Simulation summary

Compound  Symmetry  Case  Method  Remark  Result
Co3PtPd2  P3m1  Zn substituting for Pd (site 1 of 2), 25% Zn  HSE06  doubtful: the cells may be in different spin or electronic states, so their differences needn't come from the stated change  density of states N(E) averaged over approximately E$_{F}$ ± 0.4 eV 0.396 states/eV per atom; electron spin polarization in an energy window around E$_{F}$ -32.95 %; net spin magnetic moment per cell 14.45 Bohr magnetons; largest atomic spin magnetic moment 2.399 Bohr magnetons
Al$_{5}$Pd  I4/mcm, tetragonal  indium replacing palladium, 1 in every 8 substituted  HSE06  -  density of states N(E) averaged over approximately E$_{F}$ ± 0.4 eV 0.215 states/eV per atom
GaCo$_{2}$Ir  F-43m, cubic  manganese replacing cobalt (next to 4 Co and 4 Ir), 1 in every 16 substituted  r²SCAN  -  density of states N(E) averaged over approximately E$_{F}$ ± 0.4 eV 0.516 states/eV per atom; electron spin polarization in an energy window around E$_{F}$ -40.18 %; largest atomic spin magnetic moment 3.478 Bohr magnetons
Mn$_{2}$Sc$_{2}$CSi$_{2}$  I4/mmm, tetragonal  titanium replacing scandium, 1 in every 10 substituted  r²SCAN  -  density of states N(E) averaged over approximately E$_{F}$ ± 0.4 eV 0.657 states/eV per atom; electron spin polarization in an energy window around E$_{F}$ 0.80 %; net spin magnetic moment per cell 10.57 Bohr magnetons; largest atomic spin magnetic moment 1.498 Bohr magnetons
Ti6GaSn2  P31m  neutral H interstitial, 27-atom cell  SCAN+rVV10  -  density of states N(E) averaged over approximately E$_{F}$ ± 0.4 eV 0.784 states/eV per atom
PdNi7  P4/mmm  Pt substituting for Ni (site 3 of 4), 14.3% Pt  r²SCAN  -  density of states N(E) averaged over approximately E$_{F}$ ± 0.4 eV 1.169 states/eV per atom; electron spin polarization in an energy window around E$_{F}$ -70.83 %; net spin magnetic moment per cell 5.098 Bohr magnetons; largest atomic spin magnetic moment 0.828 Bohr magnetons
Ga$_{2}$Cu$_{3}$NiHf$_{2}$  P3m1, trigonal  -  r2SCAN+rVV10  -  density of states N(E) averaged over approximately E$_{F}$ ± 0.4 eV 0.405 states/eV per atom
Ta2Pd9Au  P4/mmm  neutral Pd-on-Ta antisite, 24-atom cell  HSE06  -  density of states N(E) averaged over approximately E$_{F}$ ± 0.4 eV 0.378 states/eV per atom